{"formula": "ordered Cd0.25Zn0.75O", "sg": "P3m1", "case": "neutral Vac_O defect (site 4 of 4), 32-atom cell, from the pure elements", "xc": "PBEsol", "defect formation enthalpy ΔHf [eV]": 4.33}
{"formula": "ZrTa3C4", "sg": "Pm-3m", "xc": "PBEsol", "bulk modulus B [GPa]": 317}